Calculated properties

- S substituting for Si at the coincidence interface of B20 CoSi(001) with two sheets of graphene, one solute atom per 0.77 nm², matched at 4:15 surface cells, rotated by 15°, graphene strained by 0.8% and -3%: r2SCAN+rVV10 (remark: not checked against measurements; an idealized interface, with no sites tried inside the graphene; may not be fully relaxed; the host has moments that may be an artifact; the interface was relaxed in a higher electronic state) segregation energy from a substitutional site in bulk CoSi (negative if bound) (most stable site) -2.37 eV
- B on the Si site at the coincidence interface between B20 CoSi(001) and Ti-terminated TiN(111), substituting on the most compressed Si site, one solute atom per 1.15 nm², matched at 6:15 surface cells, rotated by 0°, TiN strained by 1.5% and -2.4%: r²SCAN (remark: not checked against measurements; an idealized interface, with no sites tried inside the TiN; the host has moments that may be an artifact; the interface was relaxed in a higher electronic state) segregation energy from a substitutional site in bulk CoSi (negative if bound) -0.46 eV
- substitutional Cl on the Co site at the CSL interface of B20-type CoSi(001) against O-terminated α-quartz SiO2(0001), one solute atom per 1.54 nm², matched at 8:7 surface cells, rotated by 0°, SiO2 strained by 2.9% and 1.8%: RPBE (remark: not checked against measurements; an idealized interface, with no sites tried inside the SiO2; the partner has distorted; the host has moments that may be an artifact; the interface was relaxed in a higher electronic state; the solute relaxes over 1 Å off that site) segregation energy from a substitutional site in bulk CoSi (negative if bound) (most stable site) -6.51 eV